Computed values

HSE06 on r2SCAN geometries gives an O atom (bonded to 1 Ga and 2 Zn at 1.85 to 1.92 Å) in a-Ga-Zn-O (cation ratio Ga:Zn = 1:1) (defect-free, quenched sample 6) (remark: such values missed their lab check; a learned potential made the glass) a ¹⁷O quadrupolar coupling constant C_Q of 5.46 MHz. HSE06 on r2SCAN geometries predicts that a Ga atom (bonded to 5 O at 1.83 to 2.25 Å) in a-Ga-Zn-O (cation ratio Ga:Zn = 5:1) (defect-free, quenched sample 4) (remark: such values missed their lab check; a learned potential made the glass) has a ⁷¹Ga quadrupole coupling C_Q (eQV_zz/h) of 25.3 MHz. rev-vdW-DF2 predicts that the surface reaction HN(CH3)2_ads → N(CH3)2_ads + H_ads on CoSi2(110), Co/Si termination (remark: not checked against measurements) has a ΔE of reaction with adsorbates at infinite separation of -0.24 eV. HSE06 on r2SCAN geometries predicts that an In atom (bonded to 6 O; 3.95 Å from the defect) at an O vacancy (charge 0; the missing O was bonded to 4 In; nearest metals In at 1.9 Å, In at 2.0 Å, In at 2.4 Å, In at 2.5 Å and In at 3.6 Å) in amorphous In2O3 (remark: such values missed their lab check, which had only other elements; a learned potential made the glass; it may ionize in a larger cell) has a ¹¹⁵In quadrupolar coupling constant C_Q of -104 MHz. RPBE//r2SCAN+rVV10 gives the etch step (*C)SiF3 + HF(g) + H2O(g) → *CH + H2O(g) + SiF4(g) (HF breaking the last Si-C back bond, with H2O as the proton's relay; once the site has reacted with 2 HF) on 4H-SiC(0001):H (1 H per top Si) (0.98 nm² cell) (remark: r2SCAN+rVV10 missed its lab check on barriers; a barrierless path may exist; a higher saddle may lie on the way; a lower path may exist; may include the relief of strain in an etched pit; on the hexagonally stacked one of this polytype's two terraces; the saddle covers only a later part of the step; the saddle covers only part of the step) an energy barrier for the back reaction from the adsorbed product complex of 5.02 eV. HSE06 + one-dimensional multiphonon theory predicts that B on N's site in BN (F-43m) (net spin 1 μB at charge +1 and 2 μB at charge 0) (remark: the spin is unsure; such values missed their lab check badly, and real capture can be far faster) has a hole trapping cross-section at 300 K, direct multiphonon mechanism, trap charge 0 before capture of 4.5e-15 cm², a hole trapping cross-section at 150 K, direct multiphonon mechanism, trap charge 0 before capture of 6.1e-15 cm², a hole trapping cross-section at 450 K, direct multiphonon mechanism, trap charge 0 before capture of 4e-15 cm², a Cp (300 K, direct multiphonon capture, defect charge q = 0 before capture) of 5.2e-08 cm³/s and a thermal activation energy of σp near 300 K, hole capture by the defect in charge state 0 of -0.01 eV. ωB97X-D3(BJ) gives the gas-phase insertion MoCp2Cl2 + SiF2 → Mo(SiClF2)Cp2Cl an entropy change of the reaction at 298 K and 1 bar of -199.0 J/(mol K) and a vibrational zero-point term in ΔrH of 9.1 kJ/mol. rev-vdW-DF2 gives the reaction Ru(C6H6)(chd)* → Ru(cyclo[CCHCHCHCHCH])(chd)* + H* on Al/Ru-terminated RuAl(110) (chd: 1,3-cyclohexadiene) a dTS(C-H), breaking bond of 1.53 Å, an abs(ν_imag) at the TS, rigid slab of 729 cm⁻¹, a Bader charge on the adsorbate in the transition state (net) of -0.24 e and a zero-point energy contribution to the forward activation barrier of -0.19 eV. r2SCAN ΔSCF gives palladium replacing gallium in beta-Ga2O3 (C2/m) (charge +1, on the Ga site with 6 O at 1.94 to 2.07 Å, atom: Ga with 6 O at 1.91 to 2.12 Å, 3.1 Å from the defect) (remark: such values missed their lab check, which had only other elements) a Ga 2p binding energy shift with respect to the corresponding site in the pristine bulk of 0.40 eV, a Ga 2p core-level binding energy shift relative to the average over Ga sites in the perfect crystal of 0.36 eV, an initial-state Ga 2p binding-energy shift with respect to the corresponding site in the pristine crystal of 0.45 eV and a ΔEB(Ga 2p) due to final-state effects (vs. the same site in the pristine host) of -0.05 eV. r2SCAN+rVV10 gives Rh(111) slab, initially bare, with Br surface coverage of 12.1 atoms per square nanometre (0.75 nm² cell) (remark: a rebuilt layer, which a real surface needn't reach; from a provisional projection; r2SCAN+rVV10's magnetism here may be an artefact) an ICOHP_avg(Br–Rh) for introduced Br bound to 2 Rh (the highest of them more than 0.6 Å above that Br) of -2.49 eV and a Br–Rh bond order ⟨ICOBI⟩ for added Br with 2-fold Rh coordination and at least one bonded Rh more than 0.6 Å above it of 0.42. DFT (PBEsol) gives Ni at the Σ7 (321)/[-111] symmetric tilt GB in bcc Mo (one solute atom per 0.93 nm²) (remark: only its sign in r2SCAN was checked against measurements) a solute-induced change in the work of separation per solute atom in the Rice-Wang model, lowest-energy site on either fracture surface (negative = embrittling) of 0.08 eV. r2SCAN+rVV10 predicts that the reaction Si-CH3 + H2S → Si-SH + CH4 of one molecule with one Si-CH3 bond in hydrogenated amorphous silicon carbide (SiC:H) with 42% H (modelled as Si40C44H60) (at one 1.89 Å bond picked for a low product, with the attacked Si bonded to 4 C, and the leaving C to 3 H and 1 Si at angles of 104°, 109° and 122° to the bond, with the molecule beside it, before it reacts) (remark: the glass is a bond-switching model) has an internuclear distance r between the attacked silicon and the leaving carbon of 1.90 Å, a distance between the attacked Si and the S of the molecule of 5.43 Å, a r(S_mol···H_transferred) of 1.34 Å and a r(leaving C···transferred H) of 3.20 Å.